{"formula": "CsPbI3", "sg": "Pm-3m", "xc": "MACE-MPA-0 (machine-learned potential)", "v_L (polycrystal) [km s⁻¹]": 2.362, "S-wave velocity of the polycrystalline material [km s⁻¹]": 1.241, "θ_D from the mean sound velocity [K]": 110.3}